Calculations on the etch step (*O)2SiF2 + CHF3(g) → (*O)SiF3 + *OCHF2 (CHF3 breaking the Si-O back bond) on hydroxylated α-quartz SiO2(0001) (9.7 geminal silanols/nm²) (1.44 nm² supercell) with rev-vdW-DF2//r²SCAN+rVV10 (remark: r2SCAN+rVV10 missed its lab check on barriers) yield an E(TS) − E(adsorbed reactants) of 2.84 eV, a transition-state energy relative to the separated reactants of 2.55 eV and a back-reaction barrier of 0.93 eV.